Simulation summary

According to r²SCAN+U, iron indium oxide (Fe3InO6) [Ia-3] has a stabilisation energy of non-collinear magnetic order with respect to the lowest-energy collinear order of 10.4 meV per magnetic atom, a noncollinear stabilization energy with the crystal structure held fixed of 12.8 meV per magnetic atom, an energy gain of noncoplanar order over the lowest coplanar or collinear state of 1.8 meV per magnetic atom, an energy gain of the lowest magnetic state found (collinear or noncollinear) over the trial's own order of 11.3 meV per magnetic atom, an angle between moments on the nearest non-collinearly aligned neighbours of 120 deg and a m_net per magnetic atom (spins free to rotate) of 0.00 μB.